Calculated properties

* intermetallic Cs<sub>2</sub>SrMgBi<sub>2</sub> (space group #115): TASK (remark: doubtful) orientationally averaged effective hole mass (harmonic average) 1.060 m_e
* sodium aluminum iodide (Na<sub>2</sub>AlI<sub>3</sub>) (space group #71): TASK orientationally averaged effective hole mass (harmonic average) 0.425 m_e